Simulation summary

orthorhombic Ir₂Si in Pnma, No. 62, at T = 300 K / r2SCAN / frequency below which heat is carried (50%) 71 cm-1 / frequency below which heat is carried (90%) 147 cm-1
triclinic SbO(SO₄) in P-1, No. 2 / r2SCAN / static permittivity 21.1
triclinic silver dimolybdate, free holes / r2SCAN + spin-orbit coupling / highest power factor over relaxation time (300 K) 7.4 ×10¹⁰ W/(m K² s) / highest power factor over relaxation time (600 K) 12 ×10¹⁰ W/(m K² s) / highest power factor over relaxation time (900 K) 15 ×10¹⁰ W/(m K² s)
Lu2O3 in Ia-3, holes / r2SCAN + spin-orbit coupling / Seebeck coefficient at 600 K (doping 1e+18 per cm³) 736 μV/K / Seebeck coefficient at 600 K (doping 1e+19 per cm³) 538 μV/K / Seebeck coefficient at 600 K (doping 1e+20 per cm³) 341 μV/K / Seebeck coefficient at 600 K (doping 1e+21 per cm³) 156 μV/K
rhombohedral Zn₃BeS₄ in R3m, No. 160 / r2SCAN / strongest infrared line 392 cm-1 / strongest infrared line's intensity 1105 km/mol / total infrared intensity 2980 km/mol / highest polar longitudinal frequency 621 cm-1
monoclinic Ba₂MgB₂S₆ in C2/m, No. 12, n-type carriers / r2SCAN + spin-orbit coupling / Seebeck coefficient at 300 K (doping 1e+18 per cm³) -531 μV/K / Seebeck coefficient at 300 K (doping 1e+19 per cm³) -334 μV/K / Seebeck coefficient at 300 K (doping 1e+20 per cm³) -152 μV/K / Seebeck coefficient at 300 K (doping 1e+21 per cm³) -32 μV/K
In3GaF6 in Fmmm, electrons / r2SCAN + spin-orbit coupling / highest power factor over relaxation time (300 K) 19 ×10¹⁰ W/(m K² s) / highest power factor over relaxation time (600 K) 49 ×10¹⁰ W/(m K² s) / highest power factor over relaxation time (900 K) 74 ×10¹⁰ W/(m K² s)
triclinic BaPd(IO₃)₄ in P1, No. 1 / HSE06 / electronic permittivity 3.60 / refractive index 1.90 / birefringence 0.273 / reflectance below the gap 0.096 / electronic polarisability 33.7 Å³ per formula unit
inverse spinel zinc orthostannate in Imma, No. 74 / r2SCAN / rms displacement along one axis at 298 K (Zn) 0.079 Å / rms displacement along one axis at 298 K (Sn) 0.061 Å / rms displacement along one axis at 298 K (O) 0.074 Å
pilsenite (Bi₄Te₃) / r2SCAN + spin-orbit coupling (remark: The undoped crystal's own electrons and holes change the coefficient by 10 μV/K or more up to 10¹⁹ per cm³ at 300 K, up to 10²⁰ at 600 K and up to 10²⁰ at 900 K, and the second set's often at heavier doping and lower temperature too. Those values, of which some even have their sign reversed, hang on the overlap, and on giving electrons and holes the same relaxation time. r2SCAN can close a real gap) / undoped conductivity over relaxation time (300 K) 6.8 ×10¹⁸ per Ω m s / undoped conductivity over relaxation time (600 K) 13 ×10¹⁸ per Ω m s / undoped conductivity over relaxation time (900 K) 23 ×10¹⁸ per Ω m s
monoclinic AgPd₂F₅ in C2/m, No. 12 / r2SCAN and HSE06 / electronic permittivity 3.23 / refractive index 1.80 / birefringence 0.070 / reflectance below the gap 0.081 / electronic polarisability 11.7 Å³ per formula unit / highest polar longitudinal frequency 559 cm-1
cubic Sr₃NF₃ in Pm-3m, No. 221 / r2SCAN / mean on site force constant (Sr) 112 N/m / mean on site force constant (N) 115 N/m / mean on site force constant (F) 48 N/m
monoclinic CoMnSeO₆ in C2/c, No. 15, at T = 300 K / r2SCAN+U / median free path (heat carriers) 48 nm / median speed (heat carriers) 4.1 km/s / median lifetime (heat carriers) 11 ps
orthorhombic AgPtAsS₂ in Cmc2₁, No. 36 / r2SCAN / volume 19.4 Å³ per atom
monoclinic Mg₂NiNb₂O₈ in C2/c, No. 15 / r2SCAN+U / highest phonon frequency 864 cm-1 / mean phonon frequency 386 cm-1 / Debye temperature of the mean phonon frequency 741 K / widest phonon gap 0 cm-1 / zero point energy 71.8 meV/atom / isochoric specific heat at 298 K 0.571 J/(g K)
tetragonal NdCuOTe in P4/nmm, No. 129 / r2SCAN / strongest infrared line 333 cm-1 / strongest infrared line's intensity 1454 km/mol / total infrared intensity 2684 km/mol / highest polar longitudinal frequency 523 cm-1